DFT results

Within r2SCAN-D4//PBE0-D3(BJ), the gas-phase reaction Ru(C6H6)(C4H6) → Ru(C6H6) + butadiene (C4H6: butadiene) (remark: not checked against measurements) is found to have a bond dissociation enthalpy at 298 K of 356.9 kJ mol⁻¹.

Within ωB97M-V//ωB97X-D3(BJ), the gas-phase dissociation TiCl3(OMe)⁺ → TiCl3⁺ + OCH3 (remark: not checked against measurements) is found to have a ΔE_diss(0 K) of 2.28 eV.